{"formula": "AgPb2Br5", "sg": "No. 15", "case": "at 0.5 GPa", "xc": "optB86b-vdW", "calculated minimum direct band gap [eV]": 1.885}
{"formula": "HfV3Ga2C2", "sg": "P3m1", "xc": "mBEEF", "ΔH_f [eV per atom]": -0.6}
{"formula": "MgZn2S2Se", "sg": "P3m1", "xc": "GGA-PBEsol", "average volume per atom [Å³ per atom]": 21}
{"formula": "Rb4H4TeS3", "sg": "No. 1", "case": "on the lattice of K4H4TeS3", "xc": "GGA-PBEsol", "remark": "doubtful", "mean electronic dielectric constant ε_∞": 4.257, "zero-frequency electronic refractive index (directional average)": 2.063}
{"formula": "selenium oxydifluoride (SeOF2)", "sg": "No. 29", "case": "at 2 GPa", "xc": "rVV10", "lowest q = 0 optical phonon frequency ν_opt (minus sign if imaginary) [cm⁻¹]": 39.33}
{"formula": "Sc3InN4", "sg": "P4/mmm", "case": "+0.5% uniaxial strain along [001]", "xc": "MACE-MPA-0 (machine-learned potential)", "ΔE vs. the undeformed cell [meV per atom]": 0.246, "longitudinal stress in uniaxial tension (+) or compression (−) [GPa]": 1.308}
{"formula": "Pb2HgSSe2", "sg": "P3m1", "case": "on the lattice of Cd2HgSSe2", "xc": "HSE06 hybrid DFT", "remark": "doubtful: a control may not isolate what it is meant to, or may not be quite as described", "calculated electronic band gap [eV]": 0.7}
{"formula": "W2VMoC4", "sg": "No. 160", "xc": "r2SCAN meta-GGA", "theoretical density [g cm⁻³]": 11.63, "mean nearest-neighbour (NN) spacing [Å]": 2.144, "a-axis length [Å]": 3.046, "c [Å]": 30.00, "average distance from the W site to its 6 nearest neighbors [Å]": 2.169}
{"formula": "SrZn2GaGe", "sg": "No. 44", "xc": "HISS", "N(E) within ~0.2 eV of E_F [states/eV per atom]": 0.161}
{"formula": "PdNi2InSb", "sg": "No. 156", "case": "at 7.5 GPa", "xc": "r2SCAN meta-GGA", "a-axis length [Å]": 4.137, "c [Å]": 5.251, "theoretical density [g cm⁻³]": 9.823, "mean nearest-neighbour (NN) spacing [Å]": 2.521, "min. Sb–1NN distance [Å]": 2.399, "longest Sb–neighbour distance in the first coordination sphere [Å]": 2.859}
{"formula": "Nb2Pt", "sg": "No. 140", "xc": "DFT-LDA", "N(E) within ~0.2 eV of E_F [states/eV per atom]": 0.969}
{"formula": "AgZn2AlSe2S2", "sg": "No. 42", "xc": "GGA-PBEsol", "ΔH_f [eV per atom]": -0.7}